Simulation summary

L12 Fe$_{3}$Ge, point defect Mn$_{\mathrm{Ge}}$, sublattice concentration 1/8 by DFT (PBEsol) (remark: doubtful) → energy of substitution 0.39 eV
CrNi3 (P4/mmm), Co substituting for Ni (next to 12 Ni), 1 in 27 by r2SCAN meta-GGA (remark: doubtful: the cell isn't fully relaxed) → energy of substitution -2.30 eV
Cu$_{2}$B$_{2}$S$_{3}$Se (C2, #5), point defect Hg$_{\mathrm{Cu}}$, sublattice concentration 1/8 by r2SCAN meta-GGA → energy of substitution 3.00 eV
RuAsSe (P2$_{1}$, #4), point defect C$_{\mathrm{As}}$ (site 1 of 2), sublattice concentration 1/12 by SevenNet-0+D3(BJ) (machine-learned potential) → energy of substitution 2.59 eV
PtMoHf$_{2}$Si$_{2}$ (Pmc2$_{1}$, #26), point defect Ge$_{\mathrm{Si}}$ (site 1 of 2), sublattice concentration 1/8 by r2SCAN+SOC (remark: doubtful: it includes the strain energy of another functional's geometry) → energy of substitution 0.53 eV
wurtz-stannite Cu$_{2}$MgSiS$_{4}$, point defect Ag$_{\mathrm{Mg}}$, sublattice concentration 1/4 by DFT-LDA (remark: doubtful: it includes the strain energy of another functional's geometry) → energy of substitution 2.53 eV
Ti4MoCo3 (P4/mmm), Zr substituting for Ti (next to 4 Co, 4 Mo and 6 Ti), 1 in 16 by r2SCAN+rVV10 → energy of substitution 0.62 eV
D022 VPd3 (I4/mmm), Mo substituting for V, 1 in 8 by r2SCAN+D3(BJ)-ATM (remark: doubtful: it includes the strain energy of another functional's geometry) → energy of substitution 0.66 eV
MoSi2-type Au2Al (I4/mmm), Hg substituting for Al, 1 in 9 by PET-OMat-S (machine-learned potential) → energy of substitution 1.66 eV
Ag$_{2}$Au$_{2}$Sr (I4/mmm, #139), point defect Pd$_{\mathrm{Ag}}$, sublattice concentration 1/10 by HSE06 hybrid DFT → energy of substitution -0.47 eV
GaRh$_{5}$Mg$_{2}$B$_{2}$ (P4/mbm, #127), point defect C$_{\mathrm{B}}$, sublattice concentration 1/8 by DFT (PBEsol) → energy of substitution 1.81 eV
IrY$_{4}$Te$_{3}$ (Cmmm, #65), point defect La$_{\mathrm{Y}}$ (next to 2 Ir and 4 Te), sublattice concentration 1/16 by optB88-vdW (remark: doubtful: it includes the strain energy of another functional's geometry) → energy of substitution -0.08 eV
Ca2MoN3 (P-1), S substituting for N (site 2 of 3), 1 in 18 by r2SCAN+rVV10 (remark: doubtful: it includes the strain energy of another functional's geometry) → energy of substitution 0.53 eV
Al$_{2}$Ni$_{4}$TiSc (P4/mmm, #123), point defect In$_{\mathrm{Al}}$ (14-fold site), sublattice concentration 1/8 by r2SCAN meta-GGA → energy of substitution 0.63 eV
ordered InP$_{0.4}$As$_{0.6}$ (C2, #5), point defect Si$_{\mathrm{P}}$, sublattice concentration 1/6 by DFT (PBEsol) → energy of substitution 1.56 eV
cubic Laves phase Co$_{2}$Ti, point defect Ir$_{\mathrm{Co}}$, sublattice concentration 1/16 by HSE06 hybrid DFT → energy of substitution -1.42 eV
MgPt7 (Fm-3m), Pd substituting for Pt (next to 12 Pt), 1 in 28 by MACE-MPA-0 (machine-learned potential) → energy of substitution 0.04 eV
AgCoRu$_{6}$ (P4/mmm, #123), point defect Zn$_{\mathrm{Ag}}$, sublattice concentration 1/4 by HSE06 hybrid DFT → energy of substitution -1.49 eV
L12 Ni3Ge (Pm-3m), Li substituting for Ge, 1 in 8 by MACE-MPA-0 (machine-learned potential) → energy of substitution 0.96 eV
Pd$_{9}$Y$_{2}$Te (P4/mmm, #123), point defect Pt$_{\mathrm{Pd}}$ (site 2 of 4), sublattice concentration 1/36 by r2SCAN+D3(BJ)-ATM (remark: doubtful: it includes the strain energy of another functional's geometry) → energy of substitution -0.28 eV
As$_{2}$SSe$_{2}$ (C2/m, #12), point defect Sb$_{\mathrm{Se}}$ (3-fold site), sublattice concentration 1/12 by PET-OMat-S+D3(BJ) (machine-learned potential) → energy of substitution 0.87 eV
AlPt$_{3}$Y$_{2}$Ge$_{4}$ (P$\bar{4}$m2, #115), point defect Si$_{\mathrm{Ge}}$ (site 3 of 3), sublattice concentration 1/16 by HSE06 hybrid DFT → energy of substitution -0.38 eV
orthorhombic PtSi (Pnma), Ag substituting for Si, 1 in 16 by rev-vdW-DF2 (remark: doubtful: it includes the strain energy of another functional's geometry) → energy of substitution 0.66 eV
ordered Mg$_{1.5}$Zn$_{1.5}$La (R3m, #160), point defect Ga$_{\mathrm{Zn}}$ (site 1 of 3), sublattice concentration 1/12 by r2SCAN meta-GGA → energy of substitution -0.38 eV